Calculated properties

At the r2SCAN level, the Zr_Hf–F_O pair in monoclinic HfO2 (ground-state configuration in each charge state) (remark: its two charges lie on unlike sites or axes; not checked against measurements) shows a charge-state transition level (1+/0) referenced to the VBM of 4.37 eV, a pressure coefficient of the (+1/0) transition level relative to the valence band maximum of 19 meV/GPa and a pressure coefficient of the depth of the (+1/0) charge transition level below the conduction band edge of -14 meV/GPa.

At the HISS level, the N_Ge–C_Ge pair in Ge (overall spin moment 1 μB when the defect charge is -2, 0 μB when it is -3) (remark: it has rearranged away from the named sites; one charge is never the lowest (negative U); this method missed its lab check) shows a charge-state transition level (2-/3-) referenced to the VBM of 0.83 eV and a charge-state transition level (2-/3-) under the CBM of 0.23 eV.

At the r2SCAN level, Tc on Ge's site in rutile GeO2 (P42/mnm) (net spin 1 μB at charge +2 and 2 μB at charge +1) (remark: this method missed its lab check) shows a charge-state transition level (2+/1+) referenced to the VBM of 0.05 eV and a charge-state transition level (2+/1+) under the CBM of 2.45 eV.

According to G0W0 from r2SCAN + r2SCAN relaxation energies, an Ag_i center in cubic Sc2O3 (remark: a lower state may be missing; the guest may have taken a host atom's site; less sure for a partly filled d or f shell; the host's gap may be too narrow; not converged with the cell's size; not checked against measurements) has a charge-state transition level (1+/1-) referenced to the VBM of 5.06 eV.

According to r2SCAN+rVV10 on r2SCAN geometries, an extra Ni atom in amorphous Si2N2O (mean over cells' lowest sites) (remark: not checked against measurements; a learned potential made the glass; the guest binds to a flaw of the glass in some cells) has a charge-state transition level (2+/1+) referenced to the VBM of 0.33 eV, a charge-state transition level (1+/0) referenced to the VBM of 1.15 eV and a charge-state transition level (0/1-) referenced to the VBM of 2.55 eV.

At the r2SCAN level, W on Si's site in 3C-SiC (F-43m) (net spin 0 μB at charge +2 and 1 μB at charge +1) (remark: this method missed its lab check) shows a charge-state transition level (2+/1+) referenced to the VBM of 0.82 eV and a charge-state transition level (2+/1+) under the CBM of 0.90 eV.

According to r2SCAN+rVV10 with spin–orbit coupling, I adatom on a freestanding 2H-MoTe2 monolayer (remark: such values missed their lab check) has a charge-state transition level (1+/0) referenced to the VBM of -0.09 eV, a charge-state transition level (1+/0) under the CBM of 1.13 eV, a vacuum-referenced (+1/0) charge transition level of -5.04 eV, a charge-state transition level (0/1-) referenced to the VBM of 0.53 eV, a charge-state transition level (0/1-) under the CBM of 0.51 eV and a vacuum-referenced (0/-1) charge transition level of -4.42 eV.

According to HISS, Mg on Al's site in rhombohedral LaAlO3 (R-3c) (net spin 3 μB at charge +2 and 2 μB at charge +1) (remark: this method missed its lab check) has a charge-state transition level (2+/1+) referenced to the VBM of 0.45 eV and a charge-state transition level (2+/1+) under the CBM of 5.71 eV.

At the r2SCAN with HSE06 band edges level, a Pd_i center in ordered Hf0.5Zr0.5O2 (P-1, #2) (alloy with an ordered atomic arrangement) (remark: a lower state may be missing; less sure for a partly filled d or f shell; the host's gap may be too narrow) shows a charge-state transition level (0/2-) referenced to the VBM of 4.72 eV and a charge-state transition level (0/2-) under the CBM of 0.66 eV.

At the DD-r2SCAN level, an Ag_Al center in AlN (overall spin moment 1 μB when the defect charge is -1, 0 μB when it is -2) shows a charge-state transition level (1-/2-) referenced to the VBM of 2.92 eV and a charge-state transition level (1-/2-) under the CBM of 3.73 eV.

At the HISS level, a Ni_Ti center in antiferrodistortive SrTiO3 (overall spin moment 0 μB when the defect charge is 0, 1 μB when it is -1) (remark: one charge is never the lowest (negative U); depends on the cell's size; may include a distortion of the host itself; this method missed its lab check) shows a charge-state transition level (0/1-) referenced to the VBM of 1.02 eV and a charge-state transition level (0/1-) under the CBM of 3.04 eV.

According to r2SCAN, the C_Si–B_Si pair in β-Si3N4 (P6_3/m, #176) (overall spin moment 1 μB when the defect charge is -2, 0 μB when it is -3) (remark: the pair isn't bound at some charges; this method missed its lab check) has a charge-state transition level (2-/3-) referenced to the VBM of 4.23 eV and a charge-state transition level (2-/3-) under the CBM of 0.76 eV.

According to dielectric-dependent range-separated hybrid r2SCAN, Zr-site Mn in free-standing 1T-ZrSe2 single layer (remark: the defect holds the carrier little better than the perfect sheet does; such values missed their lab check) has a charge-state transition level (2+/0) referenced to the VBM of -0.14 eV, a charge-state transition level (2+/0) under the CBM of 1.96 eV and a vacuum-referenced (+2/0) charge transition level of -6.64 eV.

According to DD-RSH-CAM, Pt on Ge's site in Ge4SeS3 (P-1) (an ordered alloy, on the 2i site with 2 S + 1 Se neighbours at a mean 2.48 Å) (remark: spin-orbit coupling matters here, and is left out; less sure for a partly filled d or f shell) has a charge-state transition level (0/2-) referenced to the VBM of 0.86 eV and a charge-state transition level (0/2-) under the CBM of 0.71 eV.

At the DD-RSH-CAM level, interstitial Al in alpha-MoO3 (Pnma) (remark: a lower state may be missing; a less sure level; this method missed its lab check) shows a charge-state transition level (3+/2+) referenced to the VBM of 2.78 eV and a charge-state transition level (3+/2+) under the CBM of 1.87 eV.

At the HISS level, the Zn_Si–In_Si pair in Si (overall spin moment 1 μB when the defect charge is 0, 0 μB when it is -1) (remark: this method missed its lab check) shows a charge-state transition level (0/1-) referenced to the VBM of 0.33 eV and a charge-state transition level (0/1-) under the CBM of 1.09 eV.

According to r2SCAN with HSE06 band edges, Ni on Y's site in YAG (Y3Al5O12) (Ia-3d) (remark: less sure for a partly filled d or f shell; the host's gap may be too narrow; this method missed its lab check) has a charge-state transition level (1+/0) referenced to the VBM of 1.11 eV, a charge-state transition level (1+/0) under the CBM of 5.15 eV, a charge-state transition level (0/1-) referenced to the VBM of 1.81 eV, a charge-state transition level (0/1-) under the CBM of 4.44 eV, a charge-state transition level (1-/2-) referenced to the VBM of 5.08 eV and a charge-state transition level (1-/2-) under the CBM of 1.17 eV.

At the G0W0 from r2SCAN + r2SCAN relaxation energies level, substitutional vanadium on the Sc site in ordered Sc0.125Al0.875N (Cm, #8) (alloy with an ordered atomic arrangement) (remark: less sure for a partly filled d or f shell; the host's gap may be too narrow; not converged with the cell's size; not checked against measurements) shows a charge-state transition level (2+/1+) referenced to the VBM of 2.11 eV.

At the DD-r2SCAN level, the O_C–B_C pair in cubic diamond (C) (ground-state configuration in each charge state) shows a charge-state transition level (1+/0) referenced to the VBM of 1.31 eV, a pressure coefficient of the (+1/0) transition level relative to the valence band maximum of 6 meV/GPa and a pressure coefficient of the depth of the (+1/0) charge transition level below the conduction band edge of -1 meV/GPa.

At the rev-vdW-DF2 level, Cl_ads on the S surface of free-standing monolayer 2H-WSSe (Janus) (remark: such values missed their lab check) shows a charge-state transition level (1+/0) referenced to the VBM of 0.09 eV, a charge-state transition level (1+/0) under the CBM of 1.65 eV, a vacuum-referenced (+1/0) charge transition level of -5.55 eV, a charge-state transition level (0/1-) referenced to the VBM of 1.01 eV, a charge-state transition level (0/1-) under the CBM of 0.74 eV and a vacuum-referenced (0/-1) charge transition level of -4.63 eV.

At the DD-RSH-CAM level, interstitial B in Ga7AlAs8 (F-43m) (an ordered alloy) (remark: a lower state may be missing; spin-orbit coupling matters here, and is left out; a charge may not be stable; the guest may have taken a host atom's site; this method missed its lab check) shows a charge-state transition level (3+/1+) referenced to the VBM of 0.05 eV and a charge-state transition level (3+/1+) under the CBM of 1.66 eV.

At the DD-RSH-CAM level, substitutional vanadium on the In site in ordered In0.5Al0.5P (P-4m2, #115) (remark: less sure for a partly filled d or f shell; this method missed its lab check) shows a charge-state transition level (0/1-) referenced to the VBM of 1.57 eV and a charge-state transition level (0/1-) under the CBM of 0.81 eV.

At the rev-vdW-DF2 level, an adatom of Cl on free-standing monolayer WS2 (2H) under 4% biaxial tension (remark: such values missed their lab check) shows a charge-state transition level (1+/0) referenced to the VBM of -0.15 eV, a charge-state transition level (1+/0) under the CBM of 1.15 eV, a vacuum-referenced (+1/0) charge transition level of -5.88 eV, a charge-state transition level (0/1-) referenced to the VBM of 0.74 eV, a charge-state transition level (0/1-) under the CBM of 0.27 eV and a vacuum-referenced (0/-1) charge transition level of -5.00 eV.

At the HSE06 level, a Zn_Nb center in B-Nb2O5 (remark: the host's gap is unsure) shows a charge-state transition level (3+/2+) referenced to the VBM of 0.36 eV, a charge-state transition level (3+/2+) under the CBM of 3.72 eV, a charge-state transition level (2+/1+) referenced to the VBM of 1.04 eV, a charge-state transition level (2+/1+) under the CBM of 3.04 eV, a charge-state transition level (1+/0) referenced to the VBM of 1.43 eV and a charge-state transition level (1+/0) under the CBM of 2.65 eV.